Calculated properties

gallium nitride (GaN), nickel interstitial defect, charge +1, spin 1/2, about Cs symmetry, nucleus: Ga with 4 N at 1.94 to 1.95 Å, 3.92 Å from the atom with the most spin, mean of 2 alike / PBEsol on HSE06 geometries (remark: the isotropic part lacks core polarization) / isotropic ⁶⁹Ga hyperfine coupling a: 54.8 MHz / axial ⁶⁹Ga hyperfine coupling b (A∥ = a + 2b): 6.77 MHz
monoclinic gallium(III) oxide, complex formed by a titanium substitutional on gallium and a vacant gallium site, charge 0, spin 1, on the Ga site with 4 O at a mean 1.84 Å and the Ga site with 4 O at a mean 1.84 Å, about C2h symmetry, nucleus: Ga with 4 O at 1.83 to 1.88 Å, 3.25 Å from the atom with the most spin, mean of 4 alike / hybrid DFT (HSE06) (remark: the isotropic part lacks core polarization) / isotropic ⁶⁹Ga hyperfine coupling a: -1.54 MHz / axial ⁶⁹Ga hyperfine coupling b (A∥ = a + 2b): 0.20 MHz